Simulation summary

TaScO4 (I-4m2), -2.25% uniaxial strain along [001] by PBEsol (remark: doubtful: two programs disagree under PBEsol) -> lattice thermal conductivity parallel to c (300 K) 4.506 W/(m·K)
Ca3Sr3GeO8 (C2/m), -3% biaxial strain in the (001) plane by rigid-ion Morse (force field) -> volume per atom 14.7 Å³ per atom